GGA-PBEsol gives BiNiNd [F-43m, #216] a calculated density of 9.948 g/cm³, an average distance from each atom to its closest neighbor of 2.816 Å, a unit-cell edge length a of 6.503 Å and an average Nd-site bond length (4 nearest neighbors) of 2.816 Å.
r²SCAN predicts that Pd5YS [P4/mmm, #123] has a calculated density of 9.333 g/cm³, an average distance from each atom to its closest neighbor of 2.600 Å, a unit-cell edge length a of 4.068 Å, a c-axis length of 7.022 Å and an average S-site bond length (8 nearest neighbors) of 2.490 Å.
GGA-PBEsol gives DyIrAl2 [Cmcm] (remark: not the ground state) a calculated density of 9.161 g/cm³, an average distance from each atom to its closest neighbor of 2.613 Å, a unit-cell edge length a of 4.150 Å, a lattice parameter b of 9.935 Å, a c-axis length of 7.186 Å and an average Ir-site bond length (9 nearest neighbors) of 2.690 Å.
GGA-PBEsol predicts that Al3Co5 [P3m1, #156] has a calculated density of 6.619 g/cm³, an average distance from each atom to its closest neighbor of 2.429 Å, a unit-cell edge length a of 2.619 Å, a c-axis length of 15.86 Å and an average Co-site bond length (12 nearest neighbors) of 2.530 Å.
r²SCAN gives RuW3N4 [Fmm2, #42] a calculated density of 14.18 g/cm³, an average distance from each atom to its closest neighbor of 2.119 Å, a unit-cell edge length a of 5.761 Å, a lattice parameter b of 11.37 Å and a c-axis length of 10.14 Å.
GGA-PBEsol gives Au2CuPO4 [P1] a calculated density of 7.867 g/cm³, an average distance from each atom to its closest neighbor of 1.709 Å, a unit-cell edge length a of 4.624 Å, a lattice parameter b of 4.912 Å, a c-axis length of 5.753 Å and an average P-site bond length (4 nearest neighbors) of 1.555 Å.
r²SCAN predicts that SnHg5Se5Te [Pmm2, #25] has a calculated density of 7.120 g/cm³, an average distance from each atom to its closest neighbor of 2.719 Å, a unit-cell edge length a of 4.428 Å, a lattice parameter b of 4.486 Å, a c-axis length of 19.31 Å and an average Sn-site bond length (4 nearest neighbors) of 2.986 Å.
HSE gives ZnCd2PbSe4 [Cm, #8] a calculated density of 5.702 g/cm³, an average distance from each atom to its closest neighbor of 2.588 Å, a unit-cell edge length a of 14.56 Å, a lattice parameter b of 8.556 Å, a c-axis length of 10.15 Å and a lattice angle β of the conventional cell of 131.5 degrees.
r²SCAN predicts that RhPtAl2 [Fm-3m] has a calculated density of 10.59 g/cm³, an average distance from each atom to its closest neighbor of 2.617 Å, a unit-cell edge length a of 6.043 Å and an average Pt-site bond length (8 nearest neighbors) of 2.617 Å.
r²SCAN gives silicon (Si) [Ia-3, #206] (under uniaxial strain of +1.5% in the [110] direction) a calculated density of 2.516 g/cm³, an average distance from each atom to its closest neighbor of 2.321 Å, a shortest center-to-vertex distance in the Si coordination polyhedron of 2.319 Å, a maximum first-shell bond length around silicon of 2.416 Å and a mean strain normal to the load axis of -0.271 %. In the lab, Si (Si-III (gamma), cubic, Ia-3) shows a density of 2.559 g/cm³ (metastable, after pressure release).
r²SCAN predicts that Nb2BiKO6 [I-42m, #121] has a calculated density of 6.789 g/cm³, an average distance from each atom to its closest neighbor of 2.148 Å, a unit-cell edge length a of 5.656 Å, a c-axis length of 8.101 Å and an average Bi-site bond length (4 nearest neighbors) of 2.579 Å.
r2SCAN+rVV10 gives MoNbTi2S8 [Pmm2, #25] a calculated density of 3.911 g/cm³, an average distance from each atom to its closest neighbor of 2.428 Å, a unit-cell edge length a of 3.300 Å, a lattice parameter b of 12.17 Å, a c-axis length of 5.721 Å and an average Nb-site bond length (6 nearest neighbors) of 2.462 Å.
r²SCAN predicts that Ir2RuZr [P4/mmm, #123] has a calculated density of 15.50 g/cm³, an average distance from each atom to its closest neighbor of 2.794 Å, a unit-cell edge length a of 3.958 Å, a c-axis length of 3.944 Å and an average Zr-site bond length (12 nearest neighbors) of 2.796 Å.
r²SCAN predicts that AlCu3Ni3Rh [R3m, #160] has a calculated density of 8.860 g/cm³, an average distance from each atom to its closest neighbor of 2.434 Å, a unit-cell edge length a of 4.041 Å, a c-axis length of 19.74 Å and an average Rh-site bond length (14 nearest neighbors) of 2.640 Å.
r²SCAN gives HgBeGe2P4 [I-4, #82] a calculated density of 5.016 g/cm³, an average distance from each atom to its closest neighbor of 2.281 Å, a unit-cell edge length a of 5.434 Å, a c-axis length of 10.74 Å and an average Hg-site bond length (4 nearest neighbors) of 2.499 Å.
GGA-PBEsol predicts that NdCuCoP2 [I-4m2] has a calculated density of 7.588 g/cm³, an average distance from each atom to its closest neighbor of 2.421 Å, a unit-cell edge length a of 3.851 Å, a c-axis length of 9.701 Å and an average Nd-site bond length (16 nearest neighbors) of 3.036 Å.